Crystal & Space group & System & Theory & Remark & log10 of the mass-transport (not tracer) diffusion coefficient of whole formula units in cm²/s at 300 °C along the c axis & log10 of the mass-transport (not tracer) diffusion coefficient of whole formula units in cm²/s at 400 °C along the c axis \\
\hline
Al-Y compound Al$_3$Y & P6$_3$/mmc, #194 & Al-rich by 0.2 at.% & RPBE + transition-state theory with r²SCAN vibrations & the same calculation in r2SCAN missed its lab check on diffusion in compounds; a lower path may exist & -29.0 & -24.9 \\